With HSE06 on r2SCAN geometries, we obtain for an O atom (bonded to 1 In and 3 Zn; 3.84 Å from the defect) at interstitial H (charge +1; as a hydroxyl; nearest metals Zn at 2.2 Å, Ga at 2.4 Å, Zn at 2.6 Å, Zn at 2.7 Å and In at 2.7 Å) in amorphous InGaZnO4 (cooled at 270 K/ps) (remark: such values missed their lab check; a learned potential made the glass) a ¹⁷O quadrupolar coupling constant C_Q of 1.69 MHz.